Formula & Symmetry & Method & Remark & Excess enthalpy over a mechanical mixture of Fd3̄m CoRh₂S₄ and Fd3̄m CoRh₂Se₄ [meV atom⁻¹] \\
\hline
CoRh₂Se₃S & #166 & HSE03 & doubtful: it includes the strain energy of another functional's geometry & 7.269 \\